{"compound": "β-Si3N4(0001) slab carrying 6.0 OH and 6.0 NH surface groups per nm²", "system": "bis(tert-butylimido)bis(dimethylamido)molybdenum adsorbed, A = 1.50 nm² per cell", "method": "r2SCAN+rVV10", "remark": "not checked against measurements; the slab has a lower form", "molecular E_ads, negative for exothermic adsorption [eV]": -1.11}
{"compound": "clean GaN(000-1)-2×2 with Ga adatoms", "system": "reaction HCl(g) → Cl* + H* (dissociative adsorption; Cl goes to the Ga adatom and H to the N rest atom) at an adatom and the nearest rest atom (bare Ga and bare N), 1.05 nm² cell", "method": "rev-vdW-DF2//r2SCAN+rVV10", "remark": "not checked against measurements", "E(product) − E(separated reactants) [eV]": -3.60}
{"compound": "(Y,Ti):HfO2, tetragonal P42/nmc, 6.25% Y plus 3.12% Ti cation-site substitution with compensating vacancies on 1.56% of O sites", "system": "fully relaxed, single Hf29Y2TiO63 SQS", "method": "r2SCAN+rVV10", "average Born effective charge of Y [e]": 3.99, "average Born effective charge of Hf [e]": 5.24, "average Born effective charge of Ti [e]": 4.86, "average Born effective charge of O [e]": -2.61}
{"compound": "Sn substitutional at the Se site of freestanding single-layer 2H-MoSe2", "method": "rev-vdW-DF2", "remark": "such values missed their lab check", "E(-/2-) - E_VBM [eV]": 1.85, "E_CBM - E(-/2-) [eV]": -0.36, "(-1/-2) charge transition level relative to the vacuum level [eV]": -3.68}
{"compound": "Al-doped rutile TiO2 with 2 Al replacing Ti and 1 O vacancy per 8 formula units", "system": "lowest-energy arrangement identified, coherent (110) epitaxial film on IrO2, Cm, a ≤ b in the ideal rutile setting, single-domain constant-strain response at 0 K", "method": "DFT-PBEsol", "remark": "the same calculation in r2SCAN+rVV10 missed its lab check; the cell is polar, so this may be a frozen ferroelectric's response; undoped rutile TiO2 comes out much too soft", "lowest eigenvalue of ε(0)": 26.7, "intermediate principal static relative permittivity": 40.5, "max. principal static k-value": 41.6}
{"compound": "interstitial hydrogen in amorphous indium zinc oxide (In:Zn = 1:2)", "system": "sample #4 (156 atoms), Fermi level at the CBM, relative to ½H2", "method": "DD-PBE0", "remark": "a learned potential made the glass; not checked against measurements", "E_f at the most stable site (q = +1) [eV]": -0.99, "formation energy E_f at the most favorable site for charge -1, with the -1 state restricted to the hydride [eV]": 0.67}
{"compound": "clean amorphous InGaZnO4", "system": "C atom (bonded to 3 H and Si; one of 2 alike) of intact adsorbed SiMe2(NMe2)2, adsorbed at an areal density of 0.86/nm²", "method": "PBEsol ΔSCF on r2SCAN+rVV10 geometries", "remark": "its lab check passed, but had no case like this; one small patch, and a learned potential made the glass", "C 1s core-electron binding energy (CEBE) from the adsorbate-free substrate's vacuum level on a scale anchored to one measured line [eV]": 290.66}
{"compound": "c-silicon", "system": "substitutional rhenium dopant, charge 0, spin 1/2, about D2d symmetry, nucleus: Si with 4 Si at 2.35 to 2.37 Å, 3.86 Å from the atom with the most spin, mean of 4 alike", "method": "DFT-HSE06", "remark": "a mean over unlike nuclei or directions; the isotropic part lacks core polarization", "isotropic HFCC of ²⁹Si [MHz]": -7.68, "axial spin-dipolar term b of the ²⁹Si A-tensor (A∥ = a_iso + 2b) [MHz]": -1.08}